Computed values

When Cs2KInCl4 (space group Cm, monoclinic) is calculated with DFT (PBEsol), the average electron effective mass is 0.94 m₀.
When Ca2Ti2SnO8 (space group C2/m) (+3% uniaxial strain along [001]) is calculated with DFT (r2SCAN) (remark: doubtful), the average electron effective mass is 2.17 m₀.
We ran DFT (r2SCAN) on C24H56BiI9N4 (space group P-1, triclinic) (remark: doubtful: the cell isn't fully relaxed) and found that its average electron effective mass is 6.66 m₀.
We ran WC on Sr4Si3O10 (space group I4/mmm, tetragonal) and found that its average electron effective mass is 0.45 m₀.
We ran DFT (LDA) on GeIF3 (space group Cmc21, orthorhombic) (external pressure of 3 GPa) and found that its average electron effective mass is 0.40 m₀.
We ran r2SCAN+rVV10 on W2TiS5Te (space group Cm, monoclinic) (remark: doubtful) and found that its average electron effective mass is 1.87 m₀.
When C22H32Se4 (space group P-1, triclinic) is calculated with PBEsol+D3(BJ) (remark: doubtful), the average electron effective mass is 5.92 m₀.
When WMo3S6Se2 (space group Imm2, orthorhombic) (+5.4% shear, axes [001] and [100]) is calculated with rev-vdW-DF2 (remark: doubtful), the average electron effective mass is 0.68 m₀.
When Cs2HgSe2 (space group C2/m, monoclinic) is calculated with r2SCAN+D4, the average electron effective mass is 0.41 m₀.
We ran TPSS on WTeO6 (space group Cmmm, orthorhombic) and found that its average electron effective mass is 0.39 m₀.
When MgBi2O4 (space group C2/m, monoclinic) (external pressure of 3 GPa) is calculated with hybrid DFT (HSE06), the average electron effective mass is 0.65 m₀.
When C2H5O3Re (space group P21/c, monoclinic) (external pressure of 4.5 GPa) is calculated with SG4, the average electron effective mass is 3.77 m₀.
We ran DFT (PBEsol) on CaInGaTe4 (space group I-4) and found that its average electron effective mass is 0.22 m₀.
When C18H8N4O2 (space group C2/m, monoclinic) is calculated with vdW-DF3-opt2 (remark: doubtful), the average electron effective mass is 1.31 m₀.
When KB2AsO6 (space group R-3, rhombohedral) (using the KB2SbO6 cell parameters) is calculated with DFT (PBEsol), the average electron effective mass is 1.11 m₀.
When LiCd2InSe4 (space group I-42m) is calculated with vdW-DF, the average electron effective mass is 0.15 m₀.